DFT results

formula; symmetry; functional; result
Re2Co2Pd2GaAl; P-4m2; r2SCAN; "ρ 12.20 g cm⁻³; average nearest-neighbor distance 2.655 Å; a-axis lattice constant 3.855 Å; lattice parameter c 7.327 Å; average Re-site bond length (8 nearest neighbors) 2.659 Å"
Zn4FePt5; #123; r2SCAN; "ρ 15.15 g cm⁻³; average nearest-neighbor distance 2.666 Å; a-axis lattice constant 2.834 Å; lattice parameter c 17.64 Å; average Fe-site bond length (12 nearest neighbors) 2.723 Å"